Simulation summary

At the PBE level, a vanadium-for-Ti substitution in rhombohedral O$_{3}$SrTi [R3m, No. 160] (V doping level: 14.3%) shows a maximum spin magnetic moment on a single atom of 0.757 μB.
At the PBE+D3(BJ) level, an ultrathin sheet of trigonal ordered InSe$_{0.5}$S$_{0.5}$ [P$\bar{3}$m1, No. 164] (thickness of 2 layers) shows a computed band-gap energy of 1.1 eV.